Computed values

* Cu2HgSiSeS3 (space group Cm): DFT-r2SCAN Cu 3d orbital occupancy per atom 9.8, occupied Cu 3d band center relative to the valence band maximum -1.70 eV, Hg 5d orbital occupancy per atom 10, occupied Hg 5d band center relative to the valence band maximum -7.28 eV, Si 3p orbital occupancy per atom 2.2, Se 4p orbital occupancy per atom 4.7
* CuFe2Ti3(PO4)6 (space group P1): r2SCAN+U P 3p orbital occupancy per atom 1.0, occupied P 3p band center relative to the valence band maximum -6.84 eV, O 2p orbital occupancy per atom 5.0, occupied O 2p band center relative to the valence band maximum -4.63 eV
* Ca₄MgAl₃ (space group Pbcm): DFT-r2SCAN Al 3p orbital occupancy per atom 3.2, normalized first moment of the occupied Al 3p projected density of states about EF -1.60 eV
* FeScO3 (space group P63cm): r2SCAN+U Fe 3d orbital occupancy per atom 5.7, occupied Fe 3d band center relative to the valence band maximum -5.91 eV, Sc 3d orbital occupancy per atom 1.1, occupied Sc 3d band center relative to the valence band maximum -3.02 eV, O 2p orbital occupancy per atom 5.1, occupied O 2p band center relative to the valence band maximum -2.91 eV
* LiAu₃ (space group Pm3̄m): DFT-r2SCAN Au 5d orbital occupancy per atom 9.8, normalized first moment of the occupied Au 5d projected density of states about EF -4.61 eV
* LiBa₂Cu₃Sb₄ (space group P4̄m2): DFT-r2SCAN Ba 5p orbital occupancy per atom 6.0, normalized first moment of the occupied Ba 5p projected density of states about EF -13.46 eV, Cu 3d orbital occupancy per atom 9.8, normalized first moment of the occupied Cu 3d projected density of states about EF -2.84 eV, Sb 5s orbital occupancy per atom 1.8, normalized first moment of the occupied Sb 5s projected density of states about EF -9.14 eV
* Sr4ZnGa (space group P4/mmm): r2SCAN+rVV10 Zn 3d orbital occupancy per atom 10, normalized first moment of the occupied Zn 3d projected density of states about EF -7.10 eV, Ga 4s orbital occupancy per atom 1.7, normalized first moment of the occupied Ga 4s projected density of states about EF -5.69 eV, Ga 4p orbital occupancy per atom 3.0, normalized first moment of the occupied Ga 4p projected density of states about EF -1.09 eV
* K₃Fe₂Cl₉ (space group P3̄m1): r2SCAN+U+rVV10 K 3p orbital occupancy per atom 6.0, occupied K 3p band center relative to the valence band maximum -11.59 eV, Fe 3d orbital occupancy per atom 5.8, occupied Fe 3d band center relative to the valence band maximum -5.70 eV, Cl 3p orbital occupancy per atom 5.6, occupied Cl 3p band center relative to the valence band maximum -1.58 eV
* U₄Ni₁₁Ga₂₀ (space group C2/m): DFT-r2SCAN Ga 4s orbital occupancy per atom 1.1, normalized first moment of the occupied Ga 4s projected density of states about EF -6.64 eV, Ga 4p orbital occupancy per atom 2.1, normalized first moment of the occupied Ga 4p projected density of states about EF -3.60 eV
* CuCo₄S₈ (space group F4̄3m): DFT-r2SCAN Cu 3d orbital occupancy per atom 9.5, normalized first moment of the occupied Cu 3d projected density of states about EF -2.98 eV, Co 3d orbital occupancy per atom 7.6, normalized first moment of the occupied Co 3d projected density of states about EF -1.88 eV, S 3p orbital occupancy per atom 4.5, normalized first moment of the occupied S 3p projected density of states about EF -3.73 eV
* C₁₂H₁₀O₄PbS₂ (space group C2/c): r2SCAN+rVV10 C 2p orbital occupancy per atom 2.5, occupied C 2p band center relative to the valence band maximum -5.71 eV, O 2p orbital occupancy per atom 4.1, occupied O 2p band center relative to the valence band maximum -4.89 eV, S 3p orbital occupancy per atom 4.3, occupied S 3p band center relative to the valence band maximum -2.27 eV
* MnRh₂Ga₃ (space group P4/mmm): DFT-r2SCAN Ga 4p orbital occupancy per atom 2.2, normalized first moment of the occupied Ga 4p projected density of states about EF -4.43 eV
* SmNi₄Si (space group Cmmm): DFT-r2SCAN Sm 5d orbital occupancy per atom 2.4, normalized first moment of the occupied Sm 5d projected density of states about EF -2.94 eV, Ni 3d orbital occupancy per atom 8.9, normalized first moment of the occupied Ni 3d projected density of states about EF -2.02 eV, Si 3p orbital occupancy per atom 3.1, normalized first moment of the occupied Si 3p projected density of states about EF -4.29 eV
* Ba₄CaCu₂Cr₄F₂₈ (space group C2): r2SCAN+U F 2p orbital occupancy per atom 5.7, occupied F 2p band center relative to the valence band maximum -3.66 eV
* TlV₂O₆ (space group C2/m): DFT-r2SCAN Tl 6s orbital occupancy per atom 1.2, normalized first moment of the occupied Tl 6s projected density of states about EF -4.20 eV, Tl 6p orbital occupancy per atom 0.6, normalized first moment of the occupied Tl 6p projected density of states about EF -4.90 eV, V 3d orbital occupancy per atom 2.9, normalized first moment of the occupied V 3d projected density of states about EF -4.92 eV
* SrVO2(PO4) (space group P21/c): DFT-r2SCAN V 3d orbital occupancy per atom 2.9, occupied V 3d band center relative to the valence band maximum -3.24 eV, P 3p orbital occupancy per atom 1.0, occupied P 3p band center relative to the valence band maximum -4.90 eV, O 2p orbital occupancy per atom 4.9, occupied O 2p band center relative to the valence band maximum -2.48 eV
* Pb₄Sn₂Sb₂O₁₃ (space group Imm2): DFT-r2SCAN O 2p orbital occupancy per atom 5.0, occupied O 2p band center relative to the valence band maximum -2.51 eV
* C₁₂H₂₈O₄P₂S₄ (space group P1̄): r2SCAN+rVV10 C 2p orbital occupancy per atom 3.0, occupied C 2p band center relative to the valence band maximum -4.50 eV, H 1s orbital occupancy per atom 0.7, occupied H 1s band center relative to the valence band maximum -4.49 eV, P 3p orbital occupancy per atom 1.6, occupied P 3p band center relative to the valence band maximum -6.25 eV
* Y₂AgHg (space group Fm3̄m): DFT-r2SCAN Y 4d orbital occupancy per atom 2.2, normalized first moment of the occupied Y 4d projected density of states about EF -1.93 eV, Ag 4d orbital occupancy per atom 9.7, normalized first moment of the occupied Ag 4d projected density of states about EF -5.11 eV, Hg 5d orbital occupancy per atom 9.8, normalized first moment of the occupied Hg 5d projected density of states about EF -7.73 eV
* BaPd₂PtIn₄ (space group R3̄m): DFT-r2SCAN In 5s orbital occupancy per atom 1.2, normalized first moment of the occupied In 5s projected density of states about EF -5.70 eV, In 5p orbital occupancy per atom 2.2, normalized first moment of the occupied In 5p projected density of states about EF -3.14 eV
* (S₈)₃(AsBr₃) (space group R3m): r2SCAN+rVV10 As 4s orbital occupancy per atom 1.9, occupied As 4s band center relative to the valence band maximum -10.51 eV, As 4p orbital occupancy per atom 2.5, S 3p orbital occupancy per atom 4.1, Br 4p orbital occupancy per atom 5.2, occupied Br 4p band center relative to the valence band maximum -2.54 eV
* Ba₂CoMnAl₂F₁₄ (space group C2/c): r2SCAN+U Ba 5p orbital occupancy per atom 5.9, occupied Ba 5p band center relative to the valence band maximum -10.67 eV, Co 3d orbital occupancy per atom 7.1, occupied Co 3d band center relative to the valence band maximum -2.12 eV, Mn 3d orbital occupancy per atom 5.1, occupied Mn 3d band center relative to the valence band maximum -1.63 eV
* CoPt6Zn (space group P4/mmm): DFT-r2SCAN Co 3d orbital occupancy per atom 7.5, normalized first moment of the occupied Co 3d projected density of states about EF -2.95 eV, Pt 5d orbital occupancy per atom 9.0, normalized first moment of the occupied Pt 5d projected density of states about EF -3.52 eV, Zn 3d orbital occupancy per atom 10, normalized first moment of the occupied Zn 3d projected density of states about EF -7.24 eV
* Au14SnAs (space group Amm2): DFT-r2SCAN As 4s orbital occupancy per atom 1.9, normalized first moment of the occupied As 4s projected density of states about EF -10.86 eV, As 4p orbital occupancy per atom 3.5, normalized first moment of the occupied As 4p projected density of states about EF -4.19 eV
* PdTeIBr (space group P-1): r2SCAN+rVV10 Pd 4d orbital occupancy per atom 9.1, occupied Pd 4d band center relative to the valence band maximum -3.03 eV, Te 5s orbital occupancy per atom 1.9, occupied Te 5s band center relative to the valence band maximum -11.43 eV, Te 5p orbital occupancy per atom 3.7, occupied Te 5p band center relative to the valence band maximum -3.73 eV
* TiPd₃In₂ (space group P4/mmm): DFT-r2SCAN In 5p orbital occupancy per atom 2.2, normalized first moment of the occupied In 5p projected density of states about EF -3.70 eV
* C₈H₂₀F₆N₄O₆PRh₂ (space group P1̄): r2SCAN+rVV10 F 2p orbital occupancy per atom 5.4, occupied F 2p band center relative to the valence band maximum -5.91 eV
* Mg₅GaSn₄ (space group P4/mmm): DFT-r2SCAN Ga 4s orbital occupancy per atom 1.6, normalized first moment of the occupied Ga 4s projected density of states about EF -5.90 eV, Ga 4p orbital occupancy per atom 2.8, normalized first moment of the occupied Ga 4p projected density of states about EF -2.83 eV, Sn 5s orbital occupancy per atom 1.7, normalized first moment of the occupied Sn 5s projected density of states about EF -7.20 eV
* MgNi₂O₄ (space group Cm): r2SCAN+U Ni 3d orbital occupancy per atom 8.0, occupied Ni 3d band center relative to the valence band maximum -3.96 eV, O 2p orbital occupancy per atom 5.1, occupied O 2p band center relative to the valence band maximum -3.69 eV
* Cu₂Au₄Ga (space group I4/mmm): DFT-r2SCAN Cu 3d orbital occupancy per atom 9.8, normalized first moment of the occupied Cu 3d projected density of states about EF -2.66 eV, Au 5d orbital occupancy per atom 9.7, normalized first moment of the occupied Au 5d projected density of states about EF -4.81 eV, Ga 4s orbital occupancy per atom 1.3, normalized first moment of the occupied Ga 4s projected density of states about EF -7.52 eV
* YPd₄Au₈ (space group I4/mmm): DFT-r2SCAN Y 4d orbital occupancy per atom 1.8, normalized first moment of the occupied Y 4d projected density of states about EF -3.48 eV, Pd 4d orbital occupancy per atom 9.4, normalized first moment of the occupied Pd 4d projected density of states about EF -2.55 eV, Au 5d orbital occupancy per atom 9.7, normalized first moment of the occupied Au 5d projected density of states about EF -4.16 eV
* Ba8AuAs5 (space group I-4): r2SCAN+rVV10 Ba 5p orbital occupancy per atom 6.0, occupied Ba 5p band center relative to the valence band maximum -13.09 eV, Au 5d orbital occupancy per atom 9.9, occupied Au 5d band center relative to the valence band maximum -4.06 eV, As 4s orbital occupancy per atom 1.8, occupied As 4s band center relative to the valence band maximum -8.69 eV